When the gas-phase reaction Pb(NEt2)2 → PbH(NEt2) + EtN=CHMe is calculated with transition-state theory on ωB97M-V//PBE0-D3(BJ) (remark: not checked against measurements), the decadic logarithm of k∞ in s⁻¹ at a temperature of 200 °C is 0.8, the decadic logarithm of k∞ in s⁻¹ at a temperature of 300 °C is 3.0 and the decadic logarithm of k∞ in s⁻¹ at a temperature of 400 °C is 4.6.